1. reduced-density amorphous InGaZnO₄ (ρ = 4.75 g cm⁻³), O atom (bonded to 1 In and 2 Zn; 3.29 Å from the defect) at interstitial H (charge -1; as a hydroxyl; nearest metals Zn at 2.6 Å, Zn at 2.6 Å, In at 2.7 Å, Ga at 2.8 Å and Ga at 3.1 Å): LAK on r²SCAN geometries (remark: such values missed their lab check; a learned potential made the glass; metals trap two of the electrons, and in HSE06 such forms are almost never as stable as charge +1) ¹⁷O quadrupole coupling C_Q (eQV_zz/h) 4.77 MHz
2. CHOH* on Ni/Si-terminated NiSi(111): r²SCAN+rVV10//rev-vdW-DF2 (remark: the same calculation in rev-vdW-DF2 missed its lab check) formation energy (gas-phase references: CH₄, H₂O, H₂) 1.16 eV
3. amorphous InZnO_x (In/Zn = 1/5), Zn atom (bonded to 5 O; 2.34 Å from the defect) at interstitial H (charge -1; as a hydroxyl; nearest metals Zn at 2.3 Å, Zn at 2.3 Å, Zn at 2.6 Å, Zn at 2.7 Å and Zn at 2.9 Å): r2SCAN meta-GGA (remark: such values missed their lab check; a learned potential made the glass; it may ionize in a larger cell; metals trap two of the electrons, and in HSE06 such forms are almost never as stable as charge +1) ⁶⁷Zn quadrupolar coupling constant C_Q 19.0 MHz, quadrupolar asymmetry parameter ηQ 0.56
4. otherwise clean Si(001)-2×1 under −3.0% in-plane strain, reaction SiH2Cl* → SiH2* + Cl* (decomposition of an adsorbed fragment; the group's Cl moves to a surface Si atom that is three or more bonds from its site, and its Si atom bonds to a surface Si atom that is two bonds from its site) at the two atoms of one dimer (Si-SiH2Cl and Si-Cl), lateral cell area of 2.22 nm²: r²SCAN+rVV10 (remark: not checked against measurements) ΔEr (product at best site found) -0.89 eV
5. monoclinic HfO₂, Ca_{Hf} center, using elemental reference phases for the atomic chemical potentials: rev-vdW-DF2 with HSE06 band edges (remark: not checked against measurements) midgap formation energy 3.07 eV, defect charge state q (EF at midgap) -2 e
6. F-adsorbed InP(110) (θ = 2.7 F/nm², initially adsorbate-free surface), removal of one surface atom as PF3(g), A = 1.47 nm² per surface cell: rev-vdW-DF2//r²SCAN+rVV10 (remark: not checked against measurements; a rebuilt layer, which a real surface needn't reach; an upper bound) removal energy at the easiest site found, with any ligands taken from the surface 1.45 eV
7. elementary step cyclo[CH₂CH₂CHCHCH]* → c-C5H6* + H* on Al₃Sc(111) (Al/Sc termination): harmonic transition-state theory on optB88-vdW//rev-vdW-DF2 (remark: the same calculation in rev-vdW-DF2 missed its lab check on barriers) log10(k1/s⁻¹), forward step, T = 200 °C 9.2, log10(k1/s⁻¹), forward step, T = 300 °C 9.7, log10(k1/s⁻¹), forward step, T = 400 °C 10.1, log10 of the backward rate constant in site⁻¹ s⁻¹ at 300 °C and unit coverages 7.5
8. amorphous oxide with a metal composition of In:Ga:Zn = 1:3:6, O atom (bonded to 1 In, 1 Ga and 1 Zn; 1.53 Å from the defect) at an O vacancy (charge +2; the missing O was bonded to 1 In and 3 Zn; nearest metals Zn at 2.2 Å, In at 2.4 Å, Zn at 2.8 Å, Ga at 3.0 Å and Zn at 3.0 Å): r2SCAN meta-GGA (remark: such values missed their lab check; a learned potential made the glass) ¹⁷O quadrupole coupling C_Q (eQV_zz/h) 4.68 MHz, quadrupolar asymmetry parameter ηQ 0.63
9. Mo, Be_{Mo} center: DFT (PBEsol) (remark: this method missed its lab check) change in defect formation energy at -1.5% volumetric strain under hydrostatic deformation -134 meV, change in defect formation energy at +1.5% volumetric strain under hydrostatic deformation 122 meV, ΔEf at -2% biaxial strain in the (110) plane -222 meV, ΔEf at +2% biaxial strain in the (110) plane 156 meV, ΔE^f (σ ∥ [100], ε = -1%) -48 meV, ΔE^f (σ ∥ [100], ε = +1%) 35 meV
10. MgF₂(110) facet, reaction Mg* + CO(g) → Mg(CO)* at a top Mg atom (originally bonded to 5 F), A = 1.58 nm² per surface cell: HSE06-D3(BJ)//r²SCAN+rVV10 (remark: not checked against measurements) reaction energy of the ligand uptake step -0.53 eV
11. clean Mo(110) vs. amorphous Ta₂O₅ with 4.7 OH/nm², initial uptake of tricarbonyl(cycloheptatriene)molybdenum with no inhibitor, precursor pressure of 10 Pa: transition-state theory on rev-vdW-DF2//r²SCAN+rVV10 (no better than guessing on published processes) (remark: this method missed its lab check on sticking probabilities; first steps on ideal surfaces, not a film's selectivity; one patch of a glass that a learned potential made; the limits are for a further step that takes 1 s or no time; the slab has a lower form; this approach missed its lab check on selectivity; uptake on Mo(110) may be too high) lower limit of log10 r_uptake(Mo(110)) − log10 r_uptake(Ta₂O₅) at 150 °C 6.3, lower limit of log10 r_uptake(Mo(110)) − log10 r_uptake(Ta₂O₅) at 250 °C 6.2, lower limit of log10 r_uptake(Mo(110)) − log10 r_uptake(Ta₂O₅) at 350 °C 6.2, upper bound on log10 of the uptake-rate ratio, Mo(110) to Ta₂O₅, at 150 °C 10.5, upper bound on log10 of the uptake-rate ratio, Mo(110) to Ta₂O₅, at 250 °C 11.8, upper bound on log10 of the uptake-rate ratio, Mo(110) to Ta₂O₅, at 350 °C 11.0
12. α-quartz SiO2(0001) with 9.7 geminal silanols per nm², N atom (in C12H33HfN4; bonded to 2 C and Hf; one of 3 alike) of reacted Hf(NEtMe)4 (turned into C12H33HfN4 (with H from the slab, on O)), coverage 0.70 per nm²: PBEsol ΔSCF on r²SCAN+rVV10 geometries (remark: its lab check passed, but had no case like this; other products may be lower) EB(N 1s) (adsorbate-free surface E_vac = 0, calibrated to one experimental line) 402.81 eV
13. normal spinel MgAl₂O₄, Cr_{Mg} center: HSE06 hybrid DFT (remark: this method missed its lab check on levels) PL FWHM (300 K, hole capture, initial charge 0) 0.82 eV
14. bare tungsten(110), reaction BuCN → C5H8N* + H* (by C-H scission; BuCN = pentanenitrile), slab cell with a surface area of 1.13 nm²: RPBE//r²SCAN+rVV10 (remark: r2SCAN+rVV10 missed its lab check on barriers) Ea from the adsorbed state 1.05 eV, transition-state energy referenced to the reactants at infinite separation -1.20 eV
15. substitutional Sb on the Si site 3.1 Å below the Ni-terminated δ-Ni₂Si(100) surface, crystal axes b, a, c in order of increasing length: RPBE on rescaled rev-vdW-DF2 geometries (remark: the same calculation in rev-vdW-DF2 missed its lab check on pure metals; the clean slab may be magnetic) ΔE for host + SbH₃(g) → host with Sb in place of one Si + 3/2 H₂(g) + Si(s) 0.80 eV
16. wurtzite-structure AlN containing 8.33 at.% zinc and 8.33 at.% hafnium relative to total cations, (0001) film, -3% epitaxial strain, one Al₄₀Zn₄Hf₄N₄₈ SQS supercell, single-domain state: DFT-LDA (remark: not checked against measurements) piezoelectric stress constant e33 1.38 C m⁻², piezoelectric stress constant e31 -0.87 C m⁻², piezoelectric stress constant e15 -0.59 C m⁻², e31,f -1.33 C m⁻²
17. amorphous InGaO_x (In/Ga = 1/5), Ga atom (bonded to 5 O; 2.83 Å from the defect) at interstitial H (charge -1; as a hydroxyl; nearest metals Ga at 2.6 Å, Ga at 2.6 Å, Ga at 2.7 Å, Ga at 2.8 Å and Ga at 2.8 Å): r2SCAN meta-GGA (remark: not checked against measurements; a learned potential made the glass; metals trap two of the electrons, and in HSE06 such forms are almost never as stable as charge +1; includes a lasting rearrangement of the glass; without the cell's charged background, about 0.2 eV higher per unit of positive charge; with the core hole its sign may differ) initial-state Ga 1s core-level shift (CLS) from the mean Ga binding energy in the defect-free film 0.02 eV, initial-state ΔBE(Ga 1s) vs. the same atom without the defect -0.03 eV
18. one excess Cd atom in methyl-terminated silicate glass (SiCOH) having 2 methyl groups per 3 Si atoms, charge state 0, averaged over cells: r2SCAN meta-GGA (remark: not checked against measurements; the glass is a bond-switching model) diffusion barrier for 10 Å of travel starting at the global-minimum site 0.56 eV
19. MoP (P-6m2), free-standing 0.8 nm thick (0001) film, 5 atomic layers, both faces P-terminated, 300 K, current along [11-20], by projection on atomic spheres: r2SCAN meta-GGA relative contribution of atomic layer 1 from the top (phosphorus) to the ballistic conductance 13.9 %, relative contribution of atomic layer 2 from the top (molybdenum) to the ballistic conductance 33.4 %, relative contribution of atomic layer 3 from the top (phosphorus) to the ballistic conductance 5.3 %
20. gaseous Zr(SiH3)F3: ωB97X-D3(BJ) electric dipole moment 0.42 D
21. gas-phase dissociation Ta(NtBu)⁺ → Ta + NtBu⁺ (rearranged): ωB97M-V//ωB97X-D3(BJ) (remark: not checked against measurements; unsure, as CCSD(T) disagrees; a ground state's spin is unsure; spin-contaminated; an atom's spin-orbit lowering may be too small) reaction energy for dissociation at 0 K 4.63 eV
22. zinc oxide ZnO, N_{O}–V_{O}, charge +2, spin 1/2, about Cs symmetry, nucleus: O with 4 Zn at 1.94 to 1.97 Å, 3.29 Å from the atom with the most spin, mean of 2 alike: PBEsol on HSE06 geometries isotropic ¹⁷O HFCC -0.24 MHz, ¹⁷O dipolar hyperfine coupling T (A∥ = a_iso + 2T) -2.90 MHz, eQV_zz/h at the ¹⁷O nucleus 0.34 MHz, atomic spin population (Voronoi partitioning) 0.015 electrons
23. acetylacetone (enol) adsorbed on a free monolayer of WSe2, coverage 0.66 per nm², intact: rev-vdW-DF2//r²SCAN+rVV10 (remark: not checked against measurements) adsorption energy E_ads (negative = exothermic) -0.47 eV
24. free-standing 2H-MoS₂ monolayer containing Re_Mo beside V_S: HSE06 hybrid DFT (remark: such sites, shapes and spins missed their lab check) d_min(Re–S) in charge state -1 2.33 Å, Bader charge of the Re atom in charge state -1 0.82 e
25. second intermediate in the aqueous cleavage of the Si-C bond of Si(OH)F2-CH2SiH3 (a cluster model of SiC or SiCO) by HF2⁻, 3 further explicit waters, etchant at 1 mol/L, associative path; at this point: adduct: ωB97M-V/SMD//B3LYP-D4 WBI(Si–C_leaving) 0.76, IAO charge on the central Si atom 1.94 e, net atomic charge of the leaving C from IAO population analysis -1.14 e
26. CH₃NCCH₂_ads → CH₂CNCH₂_ads + H_ads on silicon-terminated CoSi₂(111): RPBE//rev-vdW-DF2 barrier height from the adsorbed reactant to the transition state 1.65 eV, ETS relative to the gas-phase reactant 0.29 eV
27. amorphous In-Ga oxide (In:Ga = 1:2), In atom (neighbours O at 2.12, 2.15, 2.19, 2.24 and 2.51 Å; nearest metal Ga at 2.97 Å; 3.71 Å from the defect) at an O vacancy (charge +1; the missing O was bonded to 1 In and 2 Ga; nearest metals Ga at 1.7 Å, In at 1.9 Å, Ga at 2.3 Å, In at 2.7 Å and Ga at 3.5 Å): LAK on r²SCAN geometries (remark: a learned potential made the glass; this form is never the stable one in HSE06) atomic s spin population ρs in the PAW sphere 0.024 electrons, atomic p spin population (PAW sphere) 0.015 electrons, d spin density integrated over the atom's PAW sphere 0.005 electrons
28. one Hf atom on free-standing monolayer 1H-MoS2 with O in place of one S of the upper face: r²SCAN+rVV10 (remark: this method missed its lab check; a lower state that displaces an atom of the sheet isn't counted) E_bind at the most favourable binding site, free-atom reference, positive when bound 4.49 eV, energy at the most stable site relative to bulk Hf 2.19 eV, energy change from an adatom on the pristine sheet to the most stable site -1.70 eV
29. amorphous In-Ga-Zn oxide (In:Ga:Zn = 2:1:1), Ga atom (bonded to 4 O at 1.82 to 1.94 Å), defect-free, quenched sample 5: HSE06 on r²SCAN geometries (remark: such values missed their lab check; a learned potential made the glass) quadrupole interaction constant C_Q of the ⁷¹Ga nucleus -21.9 MHz
30. 4H-SiC, V_{Si}–Hᵢ, 4H polytype, charge state -1, S = 1, at the hexagonal Si site, approximately C_3v symmetry: HSE06 hybrid DFT (remark: such values missed their lab check; not corrected for spin contamination) ZFS parameter D (spin-spin only) 1954 MHz, absolute value of the rhombic ZFS parameter E (spin-spin part) 0.00 MHz
31. AlHBr₂_ads → AlBr₂_ads + H_ads on aluminum-terminated Al₃Ti(110): harmonic transition-state theory on optB88-vdW//rev-vdW-DF2 (remark: the same calculation in rev-vdW-DF2 missed its lab check on barriers) log10(k1/s⁻¹), forward step, T = 200 °C 9.5, log10(k1/s⁻¹), forward step, T = 300 °C 10.2, log10(k1/s⁻¹), forward step, T = 400 °C 10.7, log10 of the backward rate constant in site⁻¹ s⁻¹ at 300 °C and unit coverages 10.4, log10 of the reaction probability per incident gas molecule at 300 °C 0.0
32. amorphous GaZnO_x (Ga/Zn = 1/1), Ga atom (bonded to 4 O; 3.78 Å from the defect) at an O vacancy (charge +2; the missing O was bonded to 2 Ga and 1 Zn; nearest metals Zn at 2.7 Å, Ga at 2.7 Å, Ga at 3.1 Å, Zn at 3.7 Å and Ga at 3.8 Å): r2SCAN meta-GGA (remark: not checked against measurements; a learned potential made the glass; without the cell's charged background, about 0.2 eV higher per unit of positive charge; with the core hole its sign may differ) initial-state Ga 1s core-level shift (CLS) from the mean Ga binding energy in the defect-free film 0.37 eV, initial-state ΔBE(Ga 1s) vs. the same atom without the defect 0.10 eV